| formula | space group | functional | ΔE_mix vs. Fm-3m Li2S and Fm-3m Na2S [meV atom⁻¹] |
|---|---|---|---|
| NaLiS | F-43m | LDA | 64.03 |